First-principles data

At the HSE06 level, an Al atom (bonded to 5 O at 1.83 to 1.95 Å; 4.4 Å from the defect's centre; 1.0 Å into the amorphous Al2O3 from the interface) at interstitial H (charge +1; 2.2 Å into the amorphous Al2O3 from the interface) in a stack of ZrO$_{2}$ on Al$_{2}$O$_{3}$ (both amorphous) (remark: one small model of the interface; includes a wider rearrangement of the stack) shows an intrinsic-atomic-orbital (IAO) charge of Al (ground state) of 1.27 e.

At the HSE06 level, an Al atom (bonded to 5 O at 1.81 to 1.97 Å; 2.1 Å from the defect's centre; 1.8 Å into the amorphous Al2O3 from the interface at the Ga face (0001) of Al0.25Ga0.75N) at an O vacancy (charge 0; 0.8 Å into the amorphous Al2O3 from the interface at the Ga face (0001) of Al0.25Ga0.75N) in a stack of Al$_{2}$O$_{3}$-covered Al$_{0.25}$Ga$_{0.75}$N(0001) (remark: one small model of the interface; the glass has partly ordered) shows an intrinsic-atomic-orbital (IAO) charge of Al (ground state) of 1.26 e.

At the HSE06 level, an Al atom (bonded to 3 O at 1.75 to 1.78 Å and 1 N at 1.83 Å; bonded to the added N; 0.5 Å into the amorphous Al2O3 from the interface) at an O vacancy with added N (charge 0; spin moment 1 μB; 0.6 Å into the amorphous InGaZnO4 from the interface) in a stack of Al$_{2}$O$_{3}$ on InGaZnO$_{4}$ (both amorphous) (remark: one small model of the interface) shows an intrinsic-atomic-orbital (IAO) charge of Al (ground state) of 1.26 e.

According to HSE06, an Al atom (bonded to 4 O at 1.75 to 1.81 Å; 4.8 Å into the amorphous Al2O3 from the interface) in a stack of Al$_{2}$O$_{3}$ on SiO$_{2}$ (both amorphous) (remark: one small model of the interface) has an intrinsic-atomic-orbital (IAO) charge of Al (ground state) of 1.34 e.

At the HSE06 level, an Al atom (bonded to 6 O at 1.80 to 2.19 Å; 2.0 Å into the amorphous Al2O3 from the interface) in a stack of Al2O3 on Ga-terminated GaAs(001) (remark: one small model of the interface) shows an intrinsic-atomic-orbital (IAO) charge of Al (ground state) of 1.27 e.

At the HSE06 level, an Al atom (bonded to 4 O at 1.78 to 2.12 Å; 1.7 Å from the defect's centre; 2.0 Å into the amorphous Al2O3 from the interface) at an O vacancy (charge 0; 3.3 Å into the amorphous Al2O3 from the interface) in a stack of Al$_{2}$O$_{3}$ on In$_{0.5}$Ga$_{0.5}$As(001) (cation-term.) (remark: one small model of the interface; the alloy is an ordered stand-in) shows an intrinsic-atomic-orbital (IAO) charge of Al (ground state) of 1.12 e.

At the HSE06 on HSE06+D3(BJ) geometries level, an Al atom (bonded to 4 O at 1.74 to 1.81 Å; 5.7 Å into the amorphous Al2O3 from the interface) in a stack of Al$_{2}$O$_{3}$ (amorphous) on (001) SnO (remark: one small model of the interface) shows an intrinsic-atomic-orbital (IAO) charge of Al (ground state) of 1.36 e.

According to HSE06, an Al atom (bonded to 4 O at 1.72 to 1.82 Å; 5.3 Å into the amorphous Al2O3 from the interface) in a stack of Al$_{2}$O$_{3}$ on Si$_{3}$N$_{4}$ (both amorphous) (remark: one small model of the interface) has an intrinsic-atomic-orbital (IAO) charge of Al (ground state) of 1.39 e.

According to HSE06, an Al atom (bonded to 4 O at 1.75 to 1.77 Å; 1.9 Å into the amorphous Al2O3 from the interface) in a stack of Al$_{2}$O$_{3}$ on the In-terminated InAs(001) surface (remark: one small model of the interface) has an intrinsic-atomic-orbital (IAO) charge of Al (ground state) of 1.32 e.